{"formula": "LaIr2CoAl4", "sg": "R-3m", "case": "Rh substitutional on Ir (Rh_{Ir}), 1 of 8 replaced", "xc": "DFT (r2SCAN)", "density of electronic states g(E) within roughly 0.4 eV on either side of the Fermi level [states/eV per atom]": 0.398}
{"formula": "ZrTi4Ir", "sg": "C2/m", "case": "Hf substitutional on Ti (Hf_{Ti}) (13-fold site), 1 of 24 replaced", "xc": "r2SCAN+SOC", "density of electronic states g(E) within roughly 0.4 eV on either side of the Fermi level [states/eV per atom]": 1.027}
{"formula": "Ti2VC", "sg": "P6_3/mmc", "case": "neutral C-site vacancy (v_{C}), cell size N_atoms = 32", "xc": "hybrid DFT (HSE06)", "remark": "doubtful: the cells may differ in a second way, such as a distortion that only some of them made, so their differences needn't come from the stated change", "density of electronic states g(E) within roughly 0.4 eV on either side of the Fermi level [states/eV per atom]": 0.661}
{"formula": "Nb2F5", "sg": "Im-3m", "case": "neutral F-site vacancy (V_{F}) (site 1 of 2), cell size N_atoms = 42", "xc": "hybrid DFT (HSE06)", "remark": "doubtful: the average over energy may be far from the value at the Fermi level itself, and can even change the other way", "density of electronic states g(E) within roughly 0.4 eV on either side of the Fermi level [states/eV per atom]": 0.121}
{"formula": "Hf6CN", "sg": "P-31c", "case": "neutral C interstitial, 32-atom cell", "xc": "vdW-DF3-opt2", "density of electronic states g(E) within roughly 0.4 eV on either side of the Fermi level [states/eV per atom]": 0.756}
{"formula": "CuAl2-type FeGe2", "case": "Ru substitutional on Fe (Ru_{Fe}), 1 of 8 replaced", "xc": "r2SCAN+rVV10", "density of electronic states g(E) within roughly 0.4 eV on either side of the Fermi level [states/eV per atom]": 0.409, "spin polarization near EF [%]": -9.76, "total spin moment ms of the cell [μB]": 11.94, "max. atomic spin moment ms [μB]": 2.076}
{"formula": "Sc4Zn", "sg": "I4/mmm", "case": "Ga substituting for Zn, 1 in 5", "xc": "optPBE-vdW", "density of electronic states g(E) within roughly 0.4 eV on either side of the Fermi level [states/eV per atom]": 1.485}
{"formula": "WCo2Al", "sg": "P4/mmm", "case": "Ti substitutional on W (Ti_{W}), 1 of 8 replaced", "xc": "r2SCAN+SOC", "density of electronic states g(E) within roughly 0.4 eV on either side of the Fermi level [states/eV per atom]": 0.490}
{"formula": "Zr3InB", "sg": "Pm-3m", "xc": "hybrid DFT (HSE06)", "density of electronic states g(E) within roughly 0.4 eV on either side of the Fermi level [states/eV per atom]": 0.420, "G_Hill [GPa]": 91.45, "Young's modulus (Voigt–Reuss–Hill average) [GPa]": 220.0, "single-crystal elastic constant C11 [GPa]": 280.4, "single-crystal elastic constant C12 [GPa]": 44.83, "single-crystal elastic constant C44 [GPa]": 77.15}
{"formula": "Y4PtSe2S", "sg": "P2/m", "case": "neutral Pt-site vacancy (V_{Pt}), cell size N_atoms = 32", "xc": "DFT (r2SCAN)", "density of electronic states g(E) within roughly 0.4 eV on either side of the Fermi level [states/eV per atom]": 0.534}
{"formula": "SrMgRh2Ge2", "sg": "P4mm", "xc": "hybrid DFT (HSE06)", "density of electronic states g(E) within roughly 0.4 eV on either side of the Fermi level [states/eV per atom]": 0.305}
{"formula": "half-Heusler MgNiSb", "case": "Cd substitutional on Mg (Cd_{Mg}), doped with 12.5% cadmium", "xc": "DFT (PBEsol)", "density of electronic states g(E) within roughly 0.4 eV on either side of the Fermi level [states/eV per atom]": 0.464}
{"formula": "NbTi3O8", "sg": "Pmm2", "xc": "HISS", "density of electronic states g(E) within roughly 0.4 eV on either side of the Fermi level [states/eV per atom]": 0.232}
{"formula": "VPd6Sb", "sg": "P4/mmm", "case": "neutral Pd-site vacancy (v_{Pd}) (next to 8 Pd and 4 Sb), cell size N_atoms = 32", "xc": "DFT (r2SCAN)", "density of electronic states g(E) within roughly 0.4 eV on either side of the Fermi level [states/eV per atom]": 0.684, "spin polarization near EF [%]": 44.43, "total spin moment ms of the cell [μB]": 7.95, "max. atomic spin moment ms [μB]": 1.985}
{"formula": "HfWNiSi3", "sg": "Pm", "xc": "OFR2", "density of electronic states g(E) within roughly 0.4 eV on either side of the Fermi level [states/eV per atom]": 0.433}
{"formula": "MoPd7", "sg": "Fmmm", "case": "Zn substituting for Pd (next to 2 Mo and 10 Pd), 1 in 28", "xc": "vdW-DF2", "density of electronic states g(E) within roughly 0.4 eV on either side of the Fermi level [states/eV per atom]": 0.964}
{"formula": "TiNb3C3", "sg": "R3m", "case": "neutral C-site vacancy (V_{C}) (site 2 of 3), cell size N_atoms = 28", "xc": "DFT (PBEsol)", "density of electronic states g(E) within roughly 0.4 eV on either side of the Fermi level [states/eV per atom]": 0.476}
{"formula": "Sc3Ir2NiSn3", "sg": "P-62m", "case": "In substituting for Sn, 11.1% In", "xc": "vdW-DF-cx", "density of electronic states g(E) within roughly 0.4 eV on either side of the Fermi level [states/eV per atom]": 0.401}
{"formula": "Ni2InBi3", "sg": "P4_2/mcm", "xc": "DFT (PBEsol)", "density of electronic states g(E) within roughly 0.4 eV on either side of the Fermi level [states/eV per atom]": 0.554, "G_Hill [GPa]": 22.10, "Young's modulus (Voigt–Reuss–Hill average) [GPa]": 60.93, "single-crystal elastic constant C11 [GPa]": 155.8, "single-crystal elastic constant C12 [GPa]": 47.37, "single-crystal elastic constant C13 [GPa]": 46.38}
{"formula": "TiNbWO8", "sg": "Amm2", "case": "Zr substitutional on Nb (Zr_{Nb}), 1 of 4 replaced", "xc": "hybrid DFT (HSE06)", "remark": "doubtful: the cell isn't fully relaxed", "density of electronic states g(E) within roughly 0.4 eV on either side of the Fermi level [states/eV per atom]": 0.006, "total spin moment ms of the cell [μB]": 5, "max. atomic spin moment ms [μB]": 0.890}
{"formula": "TaIr (001) surface", "sg": "Pmma", "case": "slab thickness = 14.4 Å", "xc": "hybrid DFT (HSE06)", "density of electronic states g(E) within roughly 0.4 eV on either side of the Fermi level [states/eV per atom]": 0.618}
{"formula": "V5S8", "sg": "C2/m", "case": "Au substitutional on vanadium (Au_{V}) (site 1 of 3), 1 of 10 replaced", "xc": "HSEsol", "density of electronic states g(E) within roughly 0.4 eV on either side of the Fermi level [states/eV per atom]": 0.134, "spin polarization near EF [%]": -0.65, "total spin moment ms of the cell [μB]": 8.412, "max. atomic spin moment ms [μB]": 1.841}
{"formula": "Hf3RhCoCuAl3", "sg": "P-6", "xc": "r2SCAN+rVV10", "density of electronic states g(E) within roughly 0.4 eV on either side of the Fermi level [states/eV per atom]": 0.376}
{"formula": "W3MoO8", "sg": "Cm", "xc": "hybrid DFT (HSE06)", "density of electronic states g(E) within roughly 0.4 eV on either side of the Fermi level [states/eV per atom]": 0.115}